At the HSE06+D3 level, Pt2Hf3Se10 (C2/m, No. 12) shows a theoretical band gap Eg of 1.12 eV.